Computed values

Q: What does r2SCAN meta-GGA give for Ba₂₄SbN₇F₂₄(20-1) surface (space group No. 8)?
A: The surface energy is 0.25 J/m².